* Ti (P63/mmc), Ge on Ti's site at the top of the slip by 1/3[-12-10] on (10-10): PBEsol on r2SCAN geometries (remark: not checked against measurements) segregation energy at the site closest to the fault plane (negative = bound) 0.420 eV, E_seg at the most stable site near the fault, negative for binding -0.151 eV